Q: What does HSE06 on r²SCAN geometries give for a Zn atom (bonded to 3 O; 3.35 Å from the defect) at interstitial H (charge +1; as a hydroxyl; nearest metals Zn at 2.4 Å, Zn at 2.6 Å, Zn at 2.6 Å, In at 2.7 Å and In at 2.8 Å) in amorphous In-Zn-O with In:Zn = 1:2 (remark: such values missed their lab check; a learned potential made the glass)?
A: The quadrupole coupling C_Q of ⁶⁷Zn is 53.5 MHz.

Q: What does LAK on r²SCAN geometries give for a Zn atom (bonded to 4 O and 1 H; to 4 O without the defect; 1.71 Å from the defect) at interstitial H (charge -1; as H on metal; nearest metals Zn at 1.7 Å, Zn at 1.7 Å, Zn at 2.5 Å, Zn at 2.7 Å and Zn at 2.8 Å) in amorphous In-Zn-O with In:Zn = 1:3 (remark: such values missed their lab check; a learned potential made the glass; usually not the lowest form at this charge)?
A: The quadrupole coupling C_Q of ⁶⁷Zn is 17.9 MHz.

Task: estimate the HSE06 on r²SCAN geometries result for a Zn atom (bonded to 3 O; to 4 O without the defect; 2.14 Å from the defect) at an O vacancy holding two H (charge +2; as one H on metal and a hydroxyl; the missing O was bonded to 4 Zn; nearest metals Zn at 2.1 Å, Zn at 2.2 Å, Zn at 2.3 Å, Zn at 2.8 Å and Zn at 3.7 Å) in amorphous Ga-Zn-O with Ga:Zn = 1:5 (remark: such values missed their lab check; a learned potential made the glass).
Answer: quadrupole coupling C_Q of ⁶⁷Zn 51.2 MHz

Task: estimate the HSE06 on r²SCAN geometries result for a Zn atom (bonded to 4 O; 2.65 Å from the defect) at interstitial H (charge +1; as a hydroxyl; nearest metals Ga at 2.4 Å, In at 2.6 Å, Zn at 2.7 Å, Zn at 2.7 Å and Ga at 2.9 Å) in amorphous InGaZnO4 quenched at 3 K/ps (remark: such values missed their lab check; a learned potential made the glass).
Answer: quadrupole coupling C_Q of ⁶⁷Zn -15.3 MHz